## Rh4Co (R-3m), (11-20) surface, 4.0 Å film
r2SCAN results
mean NN distance: 2.487 Å
extent of the slab's atomic coordinates along the surface normal: 2.540 Å
min. internuclear distance: 2.234 Å

## orthorhombic Au2Mg3Zn2 (110) (Cmmm, #65), 11.9 Å thick
r2SCAN+SOC results
density of electronic states g(E) within roughly 0.2 eV on either side of the Fermi level: 0.341 states/eV per atom